Calculated properties

DFT-r2SCAN predicts that FeRhIr2 (Pmm2) has an average Fe Bader charge of 0.73 e, an average Rh Bader charge of -0.18 e and an average Ir Bader charge of -0.27 e.

DFT-r2SCAN gives Er<sub>2</sub>Co<sub>7</sub>B<sub>3</sub> (P6/mmm) an average Er Bader charge of 1.56 e, an average Co Bader charge of -0.24 e and an average B Bader charge of -0.48 e.